Computed values

- a-GaZnO (Ga:Zn = 1:2), in the absence of defects: LAK on r²SCAN geometries (remark: such values missed their lab check; a learned potential made the glass) mean size of the quadrupole coupling C_Q of ¹⁷O (mean over 7 quenched samples) 3.44 MHz, mean size of the quadrupole coupling C_Q of ¹⁷O (lowest of 7 quenched samples) 3.37 MHz, mean size of the quadrupole coupling C_Q of ¹⁷O (highest of 7 quenched samples) 3.63 MHz, scatter (1σ) of the mean size of the quadrupole coupling C_Q of ¹⁷O (over 7 quenched samples) 0.09 MHz, mean size of the quadrupole coupling C_Q of ⁶⁷Zn (mean over 7 quenched samples) 23.6 MHz, mean size of the quadrupole coupling C_Q of ⁶⁷Zn (lowest of 7 quenched samples) 21.9 MHz